{"formula": "Y-Ru-In compound Y4Ru3In", "sg": "P4/mmm, no. 123", "xc": "PET-OMat-S (machine-learned potential)", "bulk modulus [GPa]": 94}
{"formula": "BaSrPdMg", "sg": "R3m", "xc": "PET-OMat-S (machine-learned potential)", "bulk modulus [GPa]": 24}
{"formula": "Cd5HgSe3Te3", "sg": "P3m1, no. 156", "xc": "Stillinger-Weber (force field)", "bulk modulus [GPa]": 47}
{"formula": "zirconium molybdenum sulfide (ZrMoS4)", "sg": "Cm, no. 8", "xc": "rVV10", "bulk modulus [GPa]": 50}
{"formula": "Zr4SiGe", "sg": "Imma, no. 74", "xc": "PBEsol", "bulk modulus [GPa]": 126}
{"formula": "zinc palladium phosphide (ZnPdP)", "sg": "F-43m, no. 216", "xc": "HSE12s", "bulk modulus [GPa]": 116}
{"formula": "PbSi4C", "sg": "Imm2, no. 44", "xc": "PET-OMat-S (machine-learned potential)", "bulk modulus [GPa]": 81}
{"formula": "MgTiAuPt", "sg": "F-43m", "xc": "MACE-MPA-0 (machine-learned potential)", "bulk modulus [GPa]": 128}
{"formula": "ZnNi2In", "sg": "P4/mmm", "xc": "r2SCAN", "bulk modulus [GPa]": 149}
{"formula": "GaAlS2Se", "sg": "Cm, no. 8", "xc": "LDA", "bulk modulus [GPa]": 39}
{"formula": "palladium tungsten phosphide (PdWP2)", "sg": "P6_3/mmc, no. 194", "xc": "PET-OMat-S (machine-learned potential)", "bulk modulus [GPa]": 166}
{"formula": "thallium copper sulfide (TlCuS)", "sg": "P4/nmm, no. 129", "xc": "rVV10", "bulk modulus [GPa]": 35}
{"formula": "Cd4PbS3Se2", "sg": "Imm2, no. 44", "xc": "PET-OMat-S+D3(BJ) (machine-learned potential)", "bulk modulus [GPa]": 43}
{"formula": "Y3LuGa2B2", "sg": "Cm", "xc": "MACE-MPA-0 (machine-learned potential)", "bulk modulus [GPa]": 66}
{"formula": "Mo-Nb compound MoNb", "sg": "Fd-3m, no. 227", "xc": "r2SCAN", "bulk modulus [GPa]": 227}
{"formula": "ZrPtSe2Te2", "sg": "P3m1, no. 156", "xc": "rVV10", "bulk modulus [GPa]": 39}
{"formula": "HgZn3SeTe3", "sg": "Pmm2, no. 25", "xc": "HISS+SOC", "bulk modulus [GPa]": 53}
{"formula": "cobalt palladium silicide (CoPdSi4)", "sg": "R-3m, no. 166", "xc": "PBEsol", "bulk modulus [GPa]": 165}
{"formula": "TaZr2MoP4", "sg": "Pmm2", "xc": "PBEsol", "bulk modulus [GPa]": 175}
{"formula": "MgSn2Sb2", "sg": "Cmc21", "xc": "MACE-MPA-0 (machine-learned potential)", "bulk modulus [GPa]": 24}
{"formula": "Fe2Co4NiPtB4", "sg": "Amm2", "xc": "PET-OMat-S (machine-learned potential)", "bulk modulus [GPa]": 245}
{"formula": "Ta2W3CN4", "sg": "P-6m2, no. 187", "xc": "PET-OMat-S (machine-learned potential)", "bulk modulus [GPa]": 335}
{"formula": "Ta-Ru-Al-Zn compound TaRu3AlZn", "sg": "I4/mmm, no. 139", "xc": "PBEsol", "bulk modulus [GPa]": 233}
{"formula": "Mg3STe2", "sg": "P-3m1, no. 164", "xc": "PET-OMAD-S (machine-learned potential)", "bulk modulus [GPa]": 56}